Simulation summary

Q: What does BEEF-vdW give for a neutral Pt_Ga center (site 3 of 3) in Y2Pt3CuGa4 [P-4m2] (30-atom simulation cell)?
A: The electronic density of states near the Fermi level (within about 0.4 eV) is 0.530 states/eV per atom.

Q: What does PBEsol give for an Ag_Pd center in MgPt5Pd2 [C2/m] (substituted fraction x = 1/8)?
A: The electronic density of states near the Fermi level (within about 0.4 eV) is 0.924 states/eV per atom.

Task: estimate the SCAN+rVV10 result for a neutral Se_Te center (site 2 of 2) in Pt5S5Se3Te2 [P3m1] (45-atom simulation cell).
Answer: electronic density of states near the Fermi level (within about 0.4 eV) 0.234 states/eV per atom

Task: estimate the rev-vdW-DF2 result for Cd3Sn2PbAs3Sb3 [Cm].
Answer: electronic density of states near the Fermi level (within about 0.4 eV) 0.164 states/eV per atom

Task: estimate the r2SCAN+SOC result for a neutral V_Mo center (6-fold site) in Mo10Si5P [C2] (32-atom simulation cell).
Answer: electronic density of states near the Fermi level (within about 0.4 eV) 0.596 states/eV per atom

Task: estimate the r2SCAN result for Mn6CoNiP8 [Cm].
Answer: electronic density of states near the Fermi level (within about 0.4 eV) 0.574 states/eV per atom

Task: estimate the HSE06+D3(BJ) result for a neutral S_i center in Pt4S2Se3Te3 [P1] (24-atom simulation cell).
Answer: electronic density of states near the Fermi level (within about 0.4 eV) 0.187 states/eV per atom

Task: estimate the PBEsol result for a neutral Ta-on-Al antisite (site 1 of 2) in TaPt12Al3 [P4/mmm] (32-atom cell).
Answer: electronic density of states near the Fermi level (within about 0.4 eV) 0.366 states/eV per atom